With HSE12s, we obtain for InBPAs (Pmm2, #25) an average DOS within approximately ±0.4 eV of the Fermi level of 0.021 states/eV per atom.
With PBEsol+DMFT, we obtain for HfTi₃Cr₂Ir₂ (I4mm, #107) a largest screened d-shell local moment in the paramagnetic phase of 0.530 Bohr magnetons, a maximum equal-time d-shell moment of 2.046 Bohr magnetons and a quasiparticle mass enhancement of 1.360.
Calculations on MgZr₃N (Pm3̄m, #221) with DFT-HSE06 yield an average DOS within approximately ±0.4 eV of the Fermi level of 0.399 states/eV per atom.
Calculations on a (100)-oriented Al₂MnWO₈ surface (Cmmm, #65) (9.3 Å thick film) with TASK yield a net spin moment of 0.25 μB/atom.
Calculations on a chromium atom occupying a vanadium lattice site in Sr₃HfV₂O₉ (P3̄m1, #164) (1/4 substitution) with BEEF-vdW (remark: doubtful: it includes the strain energy of another functional's geometry) yield a substitutional energy of 1.28 eV.
With HSE03, we obtain for ZrS (P4/nmm, #129) an average DOS within approximately ±0.2 eV of the Fermi level of 0.593 states/eV per atom and an average Fermi velocity of 5.397 10⁵ m/s.
Calculations on a (101̄0)-oriented Y₃Au₅ surface (P6̄2m, #189) (18.9 Å thick film) with DFT-r2SCAN yield a surface energy γ of 1.29 J/m^2.
Calculations on a gallium atom occupying a zinc lattice site in AgZn₂AlS₄ (I4̄2m, #121) (1/8 substitution) with DFT-HSE06 yield a calculated widest gap in the density of states around EF of 2.297 eV and a calculated E_LUMO − E_HOMO of 0.000 eV.
Calculations on a nitrogen atom occupying a carbon lattice site in Zr₃AlC₂ MAX phase (1/16 substitution) with DFT-PBEsol yield an average DOS within approximately ±0.4 eV of the Fermi level of 0.302 states/eV per atom.
Calculations on a (010)-oriented LaY₃S₆ surface (P2₁/m, #11) (4.0 Å thick film) with SG4 yield a calculated VBM–CBM gap of 2.69 eV.
With DFT-HSE06, we obtain for neutral interstitial lithium in K₂ZnO₂ (Ibam, #72) (supercell of 30 atoms) a calculated widest gap in the density of states around EF of 3.098 eV and a calculated E_LUMO − E_HOMO of 0.000 eV.
Calculations on a neutral zirconium monovacancy in HfZr₃P₄ (Pm3̄m, #221) (supercell of 32 atoms) with HISS yield an average DOS within approximately ±0.4 eV of the Fermi level of 0.357 states/eV per atom.